[EV93] B3 BeTe, Be-site Pt, 1 in 16 (remark: doubtful: the moment doesn't fit the electron count, so bands are partly filled on this k-mesh): total spin moment ms of the cell = 1.873 Bohr magnetons, maximum site-projected spin moment = 0.602 Bohr magnetons
[HSE06] Zn2SiSe4 (I-42d, tetragonal): computed energy band gap = 2.38 eV
[HSE06] Zr2SbP (P6_3/mmc, hexagonal), (11-20)-oriented surface, 9.5 Å film: WF = 4.11 eV
[LAK] RbCdInBr6 (rubidium cadmium indium bromide) (P312, trigonal) (remark: doubtful: it includes the strain energy of another functional's geometry): formation enthalpy = -1.45 eV per atom
[r²SCAN] ZnGa4GeN6 (Cm, monoclinic), Ga-site B (site 1 of 2), 1 in 12: substitutional energy = 0.85 eV
[HSE06] Zr-Ni-Cu compound Zr2NiCu (P2_1/m, monoclinic), (010)-oriented surface, 4.1 Å film: WF = 3.87 eV
[HSE06] TiSiO4 (P63mc): CBM effective mass = 2.69 m_0
[HSE06] MnCd7As16 (manganese cadmium arsenide) (C2, monoclinic), middle pair (remark: doubtful): computed largest Eg near the Fermi energy = 0.932 eV, computed E_LUMO − E_HOMO = 0.932 eV
[SOGGA] double perovskite MgLa2GeO6, Mg-site Hf, 1 in 4: substitutional energy = 2.59 eV
[PBEsol] Y3Cu2Al (P4/mmm), neutral Y vacancy (14-fold site), 24-atom cell: N(E) within ~0.4 eV of EF = 0.705 states/eV per atom
[r²SCAN] TaWMo2C4 (tantalum tungsten molybdenum carbide) (P3m1, trigonal), neutral Mo vacancy (site 2 of 2), 32-atom cell: mean radial displacement of the defect's first coordination shell (positive outward) = 0.114 Å, largest displacement of a host atom = 0.133 Å
[HSE06] Pb4CdS5 (I4/m), (001) surface, 11.7 Å film: computed minimum vertical band gap = 2.247 eV
[PBEsol] Heusler GdCu2In, (110)-oriented surface, 4.6 Å film: WF = 3.22 eV
[HSE06] AlGa3Se2S2Te2 (P1): formation enthalpy = -0.73 eV per atom
[HSE06] Ti4Nb2CN5 (C2/m, monoclinic), N-site Cl (site 3 of 3), 1 in 15: N(E) within ~0.4 eV of EF = 0.293 states/eV per atom
[PBEsol] PuCo2Si2 (plutonium cobalt silicide) (Fmmm, orthorhombic), neutral Co-on-Pu antisite, 30-atom cell: mean radial displacement of the defect's first coordination shell (positive outward) = -0.009 Å, largest displacement of a host atom = 0.032 Å